Computed values

ωB97M-V//ωB97X-D3(BJ) predicts that Ga(CH₃)₃ + HN(CH₃)₂ → Ga(N(CH₃)₂)(CH₃)₂ + CH₄ (protonolysis, gas phase) (remark: this method missed its lab check on activation energies) has an activation enthalpy at 298 K (from separated reactants, singlet path) of 54.7 kJ/mol. PW6B95-D3(BJ)//ωB97X-D3(BJ) gives the gas-phase insertion SiH(CH3)3 + SiCl2 → CH3Si(CH3)2SiHCl2 (remark: the same calculation in ωB97M-V missed its lab check on activation energies) an activation enthalpy at 298 K (from separated reactants, singlet path) of 40.6 kJ/mol. ωB97M-V//ωB97X-D3(BJ) predicts that the exchange reaction SiHI₂CH₃(g) + Al(CH₃)₃(g) → SiI₂(CH₃)₂(g) + AlH(CH₃)₂(g) (remark: not checked against measurements) has an activation enthalpy at 298 K (from separated reactants, singlet path) of 80.0 kJ/mol. r²SCAN-D4//ωB97X-D3(BJ) gives the gas-phase formation of InH₂Cl and HCl from InHCl₂ and H₂ by protonolysis (remark: the same calculation in ωB97M-V missed its lab check on activation energies) an activation enthalpy at 298 K (from separated reactants, singlet path) of 109.3 kJ/mol. ωB97M-V//ωB97X-D3(BJ) predicts that the gas-phase oxidative addition Mo(EtCp)2 + NH3 → MoH(EtCp)2(NH2) (remark: this method missed its lab check on activation energies) has an activation enthalpy at 298 K (from separated reactants, triplet path) of 159.3 kJ/mol. PW6B95-D3(BJ)//ωB97X-D3(BJ) predicts that the gas-phase reaction of WOCl₄ with CH₃CH(CH₃)OH giving WO(CH₃CH(CH₃)O)Cl₃ and HCl (remark: the same calculation in ωB97M-V missed its lab check on activation energies) has an activation enthalpy at 298 K (from separated reactants, singlet path) of -8.7 kJ/mol. ωB97M-V//ωB97X-D3(BJ) gives the gas-phase protolysis Ni(Me-amd)2 + HCOOH → Ni(Me-amd)(HCOO) + HMe-amd (HMe-amd: N,N'-dimethylacetamidine, Me-amd: N,N'-dimethylacetamidinate) (remark: this method missed its lab check on activation energies; the saddle lies below the separated products; spin-contaminated) an activation enthalpy at 298 K (from separated reactants, singlet path) of -40.7 kJ/mol. r²SCAN-D4//ωB97X-D3(BJ) predicts that the bimolecular gas-phase abstraction step NH₂ + W(CH₃)₆ → NH₃ + W(CH₂)(CH₃)₅ (remark: the same calculation in ωB97M-V missed its lab check on activation energies) has an activation enthalpy at 298 K (from separated reactants, doublet path) of -5.5 kJ/mol. PW6B95-D3(BJ)//ωB97X-D3(BJ) predicts that the gas-phase oxidative addition of CH₃CH₂I to CoCl₂ to form Co(C₂H₅)Cl₂I (remark: the same calculation in ωB97M-V missed its lab check on activation energies; backside and radical paths weren't searched) has an activation enthalpy at 298 K (from separated reactants, doublet path) of 140.0 kJ/mol. CCSD(T)//ωB97X-D3(BJ) gives the gas-phase abstraction MoO2F2 + SiCl3 → MoO2F + SiCl3F (remark: the same calculation in ωB97M-V missed its lab check on activation energies; its basis overbinds saddles with such heavy atoms, so the barrier is probably too low) an activation enthalpy at 298 K (from separated reactants, doublet path) of 3.4 kJ/mol. CCSD(T)//ωB97X-D3(BJ) predicts that the gas-phase formation of Ru(HCOO)Cl₃ and HCl from RuCl₄ and HCOOH by protonolysis (remark: the same calculation in ωB97M-V missed its lab check on activation energies; a ground state's spin is unsure; its basis overbinds saddles with such heavy atoms, so the barrier is probably too low) has an activation enthalpy at 298 K (from separated reactants, singlet path) of 37.9 kJ/mol. CCSD(T)//ωB97X-D3(BJ) predicts that the exchange reaction WHF₅(g) + SiH₄(g) → WH₂F₄(g) + SiH₃F(g) (remark: not checked against measurements; its basis overbinds saddles with such heavy atoms, so the barrier is probably too low) has an activation enthalpy at 298 K (from separated reactants, singlet path) of 19.7 kJ/mol. ωB97M-V//ωB97X-D3(BJ) predicts that the gas-phase abstraction Ti(CH3CH(CH3)O)4 + H → Ti(CH3CH(CH2)O)(CH3CH(CH3)O)3 + H2 (remark: this method missed its lab check on activation energies) has an activation enthalpy at 298 K (from separated reactants, doublet path) of 39.1 kJ/mol. PW6B95-D3(BJ)//ωB97X-D3(BJ) predicts that the gas-phase formation of Ta(CH₃CH₂O)F₄ and HF from TaF₅ and CH₃CH₂OH by protonolysis (remark: the same calculation in ωB97M-V missed its lab check on activation energies; the saddle lies below the separated products) has an activation enthalpy at 298 K (from separated reactants, singlet path) of -12.2 kJ/mol. ωB97M-V//ωB97X-D3(BJ) predicts that the gas-phase protolysis Pt(CH3)Cp(OH)2 + H2O → PtCp(OH)3 + CH4 (remark: this method missed its lab check on activation energies) has an activation enthalpy at 298 K (from separated reactants, singlet path) of 195.9 kJ/mol. PBE0-D3(BJ)//ωB97X-D3(BJ) gives the gas-phase insertion Pt(CH3)3Cp + SiF2 → Pt(SiF2CH3)(CH3)2Cp (remark: the same calculation in ωB97M-V missed its lab check on activation energies; spin-contaminated) an activation enthalpy at 298 K (from separated reactants, singlet path) of 57.3 kJ/mol. PBE0-D3(BJ)//ωB97X-D3(BJ) gives the gas-phase oxidative addition of SiH₄ to Ir(CH₂CHCH₂)(CO)₂ to form IrH(CH₂CHCH₂)(SiH₃)(CO)₂ (remark: the same calculation in ωB97M-V missed its lab check on activation energies) an activation enthalpy at 298 K (from separated reactants, singlet path) of -3.4 kJ/mol. ωB97M-V//ωB97X-D3(BJ) gives the gas-phase OA reaction Ir(hfac)(CO) + CH₃OH ⟶ IrH(CH₃O)(hfac)(CO) (hfac: hexafluoroacetylacetonate) (remark: this method missed its lab check on activation energies) an activation enthalpy at 298 K (from separated reactants, singlet path) of -50.5 kJ/mol. CCSD(T)//ωB97X-D3(BJ) predicts that the gas-phase formation of Al(CH₃)F₂ and CH₄ from Al(CH₃)₂F and HF by protonolysis (remark: the same calculation in ωB97M-V missed its lab check on activation energies) has an activation enthalpy at 298 K (from separated reactants, singlet path) of -20.5 kJ/mol. ωB97M-V//ωB97X-D3(BJ) predicts that the gas-phase formation of Ta(OH)₃Cl₂ and HCl from Ta(OH)₂Cl₃ and H₂O by protonolysis (remark: this method missed its lab check on activation energies) has an activation enthalpy at 298 K (from separated reactants, singlet path) of -2.2 kJ/mol. PW6B95-D3(BJ)//ωB97X-D3(BJ) gives the bimolecular gas-phase abstraction step GeH₃ + SiH₂Cl₂ → GeH₃Cl + SiH₂Cl (remark: the same calculation in ωB97M-V missed its lab check on activation energies) an activation enthalpy at 298 K (from separated reactants, doublet path) of 77.1 kJ/mol. ωB97M-V//ωB97X-D3(BJ) predicts that RhCl₃ + HN(CH₃)₂ → Rh(N(CH₃)₂)Cl₂ + HCl (protonolysis, gas phase) (remark: this method missed its lab check on activation energies; the saddle lies below the separated products; a ground state's spin is unsure) has an activation enthalpy at 298 K (from separated reactants, singlet path) of -51.3 kJ/mol. PBE0-D3(BJ)//ωB97X-D3(BJ) predicts that the exchange reaction HfH₂Cl₂(g) + SiH₄(g) → HfH₃Cl(g) + SiH₃Cl(g) (remark: not checked against measurements; the saddle lies below the separated products) has an activation enthalpy at 298 K (from separated reactants, singlet path) of 92.7 kJ/mol. r²SCAN-D4//ωB97X-D3(BJ) predicts that the gas-phase formation of Ta(NH₂)₃Cl₂ and CH₄ from Ta(CH₃)(NH₂)₂Cl₂ and NH₃ by protonolysis (remark: the same calculation in ωB97M-V missed its lab check on activation energies) has an activation enthalpy at 298 K (from separated reactants, singlet path) of 24.1 kJ/mol. ωB97M-V//ωB97X-D3(BJ) predicts that the gas-phase insertion Ti(N(CH3)2)2Cl2 + SiF2 → Ti(N(CH3)2)2(SiClF2)Cl (remark: this method missed its lab check on activation energies; a lower saddle may exist) has an activation enthalpy at 298 K (from separated reactants, singlet path) of -17.6 kJ/mol. r²SCAN-D4//ωB97X-D3(BJ) predicts that the gas-phase abstraction Ti(CH3)Cl3 + H → Ti(CH2)Cl3 + H2 (remark: the same calculation in ωB97M-V missed its lab check on activation energies) has an activation enthalpy at 298 K (from separated reactants, doublet path) of -1.6 kJ/mol. ωB97M-V//ωB97X-D3(BJ) predicts that the gas-phase abstraction Cu(P(CH3)3)Cp + Cl → Cu(P(CH2)(CH3)2)Cp + HCl (remark: this method missed its lab check on activation energies; the saddle lies below the separated products) has an activation enthalpy at 298 K (from separated reactants, doublet path) of -21.1 kJ/mol. PBE0-D3(BJ)//ωB97X-D3(BJ) predicts that the gas-phase abstraction Rh(EtCp)(cod) + H → Rh(cyclo[C(CHCH3)CHCHCHCH])(cod) + H2 (cod: 1,5-cyclooctadiene) (remark: the same calculation in ωB97M-V missed its lab check on activation energies) has an activation enthalpy at 298 K (from separated reactants, doublet path) of 0.4 kJ/mol. ωB97M-V//ωB97X-D3(BJ) gives the gas-phase protolysis SiH(N(CH3)2)3 + HCl → SiHCl(N(CH3)2)2 + HN(CH3)2 (remark: this method missed its lab check on activation energies) an activation enthalpy at 298 K (from separated reactants, singlet path) of 1.3 kJ/mol. CCSD(T)//ωB97X-D3(BJ) gives the gas-phase formation of SnBrCl and HCl from SnCl₂ and HBr by protonolysis (remark: the same calculation in ωB97M-V missed its lab check on activation energies; the saddle lies below the separated products; its basis overbinds saddles with such heavy atoms, so the barrier is probably too low) an activation enthalpy at 298 K (from separated reactants, singlet path) of -14.0 kJ/mol. ωB97M-V//ωB97X-D3(BJ) gives the gas-phase formation of Ti(PH₂)Cl₃ and HCl from TiCl₄ and PH₃ by protonolysis (remark: this method missed its lab check on activation energies) an activation enthalpy at 298 K (from separated reactants, singlet path) of 155.3 kJ/mol.